formula  space group  system  theory  work function Φ [eV]
Ta2NbS6  P-31m  (0001) facet  r2SCAN+D4  5.27
Sc3Ni2  P-1  (321) facet, spin-unpolarized  r²SCAN  3.47
GeTe3  Pmm2  (010) surface  r2SCAN+rVV10  4.42
BiCuS  Pnma  (201) facet  r²SCAN  4.31